optB88-vdW predicts that Pd2Ca2Si in No. 43 has a density of states within about 0.4 eV of the Fermi energy of 0.417 states/eV per atom.